DFT results

formula; symmetry; system; method; E_f [eV/atom]
TaMo₂S₅Se; Cm, #8; freestanding sheet, number of layers: 1; PBE+D3(BJ); -0.90